Calculated properties

DFT (r2SCAN) gives the H_O defect, a single H in place of O, in a-In2O3 (q = +1, H–In = 1.88 and 1.95 Å, nearest O at 2.48 Å from H) (remark: a learned potential made the glass; this method's wavenumbers just missed their lab check) a harmonic ν_max of H of 1441 cm^-1 and a net charge on H by Bader partitioning of -0.45 e. r2SCAN ΔSCF on r2SCAN+rVV10 geometries gives a surface Mo atom (bonded to 10 Mo, and to O of the adsorbate; level with the adsorbate-free surface's top heavy atom) beside intact adsorbed MoO2Cl2 on bare Mo(110) surface (adsorbate coverage of 0.89 per nm²) (remark: its lab check passed, but had no case like this; partly dissociated, with a bond stretched by over 18%; at best metastable, as a reacted form is lower) a Mo 3d5/2 core-level binding energy relative to E_F (calibrated against one experimental peak) of 227.93 eV, a Mo 3d5/2 CLS relative to the substrate component of 0.03 eV, an initial-state term of ΔE_B(Mo 3d5/2) relative to the substrate line of 0.13 eV and a final-state term of ΔE_B(Mo 3d5/2) relative to the substrate peak of -0.10 eV. hybrid DFT (HSE06) gives B on Si's site next to Mg on Si's site in α-quartz SiO2 in P3221 (charge -2, spin 1/2, about C1 symmetry, nucleus: Si with 4 O at 1.59 to 1.62 Å, 3.48 Å from the atom with the most spin) (remark: the isotropic part lacks core polarization) an isotropic HFCC of ²⁹Si of 1.59 MHz and an axial component b of the ²⁹Si hyperfine tensor (A∥ = a + 2b) of -0.45 MHz. scalar-relativistic r2SCAN gives a pair of neutral Ar and Mo atoms in vacuum (lowest state identified, negative values mean the molybdenum end is negative) an electric dipole moment at an internuclear distance of 1.2 Å of 0.60 D, an electric dipole moment at an internuclear distance of 1.3 Å of 0.68 D, an electric dipole moment at an internuclear distance of 1.4 Å of 0.52 D, an electric dipole moment at an internuclear distance of 1.5 Å of 0.28 D, an electric dipole moment at an internuclear distance of 1.6 Å of 0.01 D and an electric dipole moment at an internuclear distance of 1.8 Å of -0.50 D. LAK on r2SCAN geometries predicts that an O atom (bonded to 2 In and 2 Zn; 3.62 Å from the defect) at an O vacancy holding one H (charge -1; as H on metal; the missing O was bonded to 1 Ga and 2 Zn; nearest metals Ga at 1.6 Å, Zn at 2.4 Å, Zn at 2.8 Å, Zn at 3.3 Å and Ga at 3.3 Å) in amorphous InGaZnO4 with a low mass density of 5.53 g cm⁻³ (remark: such values missed their lab check; a learned potential made the glass; metals trap two of the electrons, and in HSE06 such forms are almost never as stable as charge +1) has a ¹⁷O quadrupolar coupling constant C_Q of 0.97 MHz. DFT (r2SCAN) predicts that O-deficient, Y-doped monoclinic Hf0.5Zr0.5O2 (P21/c), 6.25% of cation sites holding Y and 1.56% of O sites empty for charge neutrality (lattice-matched to the polar phase's (111) plane under +2% biaxial strain, own minimum-energy orientation, cation disorder from a single Hf15Zr15Y2O63 SQS) (remark: not checked against measurements) has a mean strain-clamped static permittivity, electronic plus ionic of 19.6, a clamped out-of-plane static dielectric constant, long axis tilted ~55° and 2-fold axis ~55° from the film normal, the normal lying within the obtuse angle of 20.1, a ⟨ε_∞⟩ of 4.75, a smallest principal static relative permittivity, strain-clamped of 16.6, an intermediate principal clamped static permittivity ε^S of 20.8 and a maximum principal static dielectric constant, strain-clamped of 21.4. r2SCAN+rVV10 gives Ti-substituted Pbca HfO2 (antipolar orthorhombic), Ti/(all cations) = 6.25% (lattice-matched to the polar phase's (111) plane under -1% biaxial strain, own minimum-energy orientation, cation disorder from a single Hf30Ti2O64 SQS) a mean q_B(Ti) of 2.36 e, a mean q_B(Hf) of 2.73 e and a mean q_B(O) of -1.35 e. a mean-field microkinetic model on optB88-vdW//rev-vdW-DF2 (worse than guessing on published processes) gives plasma-free ALD of Rh metal on Rh(111) with the Rh(I) precursor CpRh(CO)2 and HCHO (doses: 10 Pa for 2 s then 100 Pa for 10 s, with 5 s purges) (remark: this model missed its lab check; the model has no sink for the precursor's carbon, so any that stays limits growth; no growth of Rh, with solid C favoured; that may be false, as this functional puts deposition too far uphill) a net Rh growth per cycle at 400 °C of 0.025 atoms/nm².